Simulation summary

harmonic transition-state theory on optB88-vdW//rev-vdW-DF2 predicts that the elementary step Mo(C6H6)(CO)3* → Mo(C6H6)(CO)2* + CO* on Mo(110) in the presence of 9.1 preadsorbed CO per nm² (lateral cell area: 1.75 nm²) (remark: the same calculation in rev-vdW-DF2 missed its lab check on clean surfaces' barriers; the barrier may be too high, as the path starts above the reactants' lowest state; any barrier to entering the layer is left out; may be too fast, as any rise to the separated fragments isn't counted) has a log10 of the reactive sticking coefficient at 300 °C, neglecting site blocking by the layer of 0.0. rev-vdW-DF2//r²SCAN+rVV10 predicts that the etch step (*N)3SiF + HCl(g) → (*N)2SiClF + *NH (HCl breaking the Si-N back bond) on β-Si3N4(10-10) with 4.5 NH2 and 4.5 NH per nm² (1.32 nm² cell) (remark: not checked against measurements; a proton is already shared or passed in the adsorbed state) has an adsorption energy ΔE_ads of the unreacted species (more negative = more strongly bound) of -1.30 eV. rev-vdW-DF2 gives SiH2I2 adsorbed on the mixed nickel/silicon-terminated (111) face of NiSi already covered with 5.2 iodine atoms per square nanometer (lateral cell area: 1.16 nm²) (remark: this method missed its lab check on clean surfaces; it may split as it lands) an adsorption energy E_ads (negative = bound) of -0.42 eV. DFT (r2SCAN) predicts that an O atom (bonded to 3 Ga; 3.73 Å from the defect) at an O vacancy holding one H (charge +1; as H on metal; the missing O was bonded to 1 In and 2 Ga; nearest metals Ga at 1.9 Å, Ga at 2.1 Å, In at 2.2 Å, Ga at 3.6 Å and Ga at 3.6 Å) in a-InGaO (In:Ga = 1:5) (remark: such values missed their lab check; a learned potential made the glass) has a C_Q (e²qQ/h) of ¹⁷O of 5.36 MHz and a quadrupolar asymmetry parameter ηQ of 0.53. r²SCAN+rVV10 gives a single Ni adatom on graphene under 1.5% of biaxial tension a shortest adatom–C bond length at the saddle point of the hop with the lowest activation energy of 1.91 Å, a height above the topmost atom of the clean surface at the saddle point of the lowest-barrier hop of 1.82 Å, a Bader charge at the saddle point of the lowest-barrier hop of 0.39 e and an absolute Hirshfeld spin moment of the adatom at the saddle point of the easiest hop of 0.00 μ_B. r²SCAN ΔSCF on r²SCAN+rVV10 geometries gives a surface Ge atom (bonded to 3 Si, and to Hf of the adsorbate; 0.3 Å below the adsorbate-free surface's top heavy atom) beside intact adsorbed Hf(NMe2)4 on (100)-oriented Si0.5Ge0.5 with a bare surface (tilted dimers, p(2×2) superstructure) (0.82 nm⁻² coverage) (remark: its lab check passed, but had no case like this; one random arrangement of the alloy; a 3p hole stands in for the 3d one; a bond of the surface opens) a binding energy Eb of the germanium 3d5/2 level with respect to the vacuum level of the surface without adsorbates (calibrated to one measured line) of 33.24 eV, a Ge 3d5/2 BE shift from the substrate signal of -0.68 eV, an initial-state contribution to the substrate-referenced germanium 3d5/2 binding-energy shift of -0.71 eV and a Ge 3d5/2 core-level shift from the substrate line (final-state part only) of 0.03 eV. optB86b-vdW on r²SCAN geometries predicts that Au diffusion via vacancies in intermetallic ScAl (Pm-3m, #221) (on the Al sublattice, in a pair with one Al vacancy) (remark: not checked against measurements) has a vacancy–solute binding energy, positive for attraction of 0.17 eV. DFT (r2SCAN) predicts that a Ge dangling bond (backed by two Ge and one O) with added O near the interface of GeO2 on Ge(001) (d_int = 0.8 Å (in Ge, from interface #1)) (remark: one site in one model; the site was built around H, so may be tight; a lower structure may be missing; the passivant also bonds to other atoms; its depth differs with its charge; not checked against measurements) has a passivation reaction energy referenced to molecular O2 (EF at Ge mid-gap, negative = exothermic) of -2.41 eV and a passivation reaction energy (negative if exothermic) from H2O, releasing H2, Fermi level at mid-gap of Ge of 0.08 eV. r²SCAN+rVV10 predicts that the reaction Zn-O-H* + Sn(NMe2)4 → Zn-O-Sn(NMe2)3* + HNMe2 (next cycle's ligand exchange; following O-H* + ZnMe2 → O-ZnMe* + CH4 and then O-ZnMe* + H2O → O-Zn(OH)* + CH4; the grafted Zn is bonded to one O and one OH of the surface) on α-cristobalite SiO2(101) with a single-silanol surface concentration of 4.9 × 10¹⁴ cm⁻² (lateral cell size 1.63 nm²) has a zero-point vibrational energy (ZPVE) correction to the barrier from the adsorbed state of -0.09 eV, a zero-point correction to ETS − E(separated reactants) of -0.07 eV, a ZPE contribution to the adsorption energy of the intact reactant of 0.02 eV and a ΔZPE (separated reactants → separated products) of 0.01 eV. a collision-limit estimate on ωB97M-V//PBE0-D3(BJ) predicts that the gas-phase reaction MoCl5(AsH3) → MoCl5 + AsH3 (remark: not checked against measurements) has a common logarithm of an upper bound on the high-pressure-limit rate constant in s⁻¹ at 200 °C of 12.8. harmonic transition-state theory on rev-vdW-DF2 predicts that the reaction of adsorbed hfac with adsorbed CH3OH to give adsorbed Hhfac and adsorbed CH3O on Rh(100) (Hhfac: hexafluoroacetylacetone (enol), hfac: hexafluoroacetylacetonate) (remark: this method missed its lab check on barriers; a lower minimum lies just before the saddle) has a log10 of the forward rate constant in s⁻¹ at 200 °C, per site at unit coverages of 13.0, a log10 of the forward rate constant in s⁻¹ at 300 °C, per site at unit coverages of 12.7 and a log10 of the forward rate constant in s⁻¹ at 400 °C, per site at unit coverages of 12.5. HISS predicts that substitutional F on the O site in amorphous In-Zn-O (In:Zn = 1:5) (former O site (4 × Zn, originally 1.93, 1.99, 2.04, 2.07 Å), EF at CB edge, vs. 1/2 F2 and 1/2 O2) (remark: a learned potential made the glass; not checked against measurements; one site in one model) has a formation energy of the defect in the +1 charge state of -1.85 eV. DFT (PBEsol) predicts that Re_3 cluster on monolayer WS2 (unreacted with the surface) (remark: the same calculation in r2SCAN+rVV10 missed its lab check; rests on an intact structure that is metastable against reacting with the surface) has a relative energy of the upright or heaped isomer with respect to the flat-lying isomer of -1.66 eV. DFT (r2SCAN) gives an N vacancy near the interface of SiO2 on GaN(1-100) (3.3 Å into the GaN from interface 1, total charge +1, reaction: the N vacancy + H2 → 2 H on its cations) (remark: one path at one site in one model; only H's modes are counted, with one too many at the saddle; not checked against measurements) a ΔE_ZPE‡ (forward, H) of -0.055 eV, a ΔZPE of the forward barrier for D of -0.039 eV, a ΔZPE‡_rev (H) of 0.000 eV, a zero-point energy correction to the reverse barrier for deuterium of 0.000 eV, a zero-point energy of the products minus that of the reactants, with hydrogen of -0.055 eV and a ZPE(final state) − ZPE(initial state), D isotope of -0.039 eV. DFT (r2SCAN) gives a Pt substitutional on Ti (PtTi) in titanium aluminum carbide Ti2AlC (P6_3/mmc, #194) a QTAIM atomic charge q(Pt) of -1.47 e, a local magnetic moment on Pt of 0 μ_B, a trace of the relaxation volume tensor of -4.8 Å3, a closest Pt-C contact of 2.26 Å and a closest Pt-Al contact of 2.70 Å. DFT (r2SCAN) gives a Zn atom (bonded to 4 O; 3.33 Å from the defect) at an O vacancy holding one H (charge +1; as H on metal; the missing O was bonded to 1 In, 1 Ga and 1 Zn; nearest metals Ga at 1.7 Å, In at 2.3 Å, Zn at 2.4 Å, In at 3.3 Å and Zn at 3.3 Å) in amorphous multicomponent oxide with In, Ga and Zn cations in a mole ratio of 2:1:2 (remark: not checked against measurements; a learned potential made the glass; without the cell's charged background, about 0.2 eV higher per unit of positive charge; with the core hole its sign may differ) an initial-state ΔBE(Zn 1s) vs. the Zn mean in the defect-free film of -0.15 eV and an initial-state zinc 1s core-electron binding energy minus that of the same atom without the defect of -0.37 eV.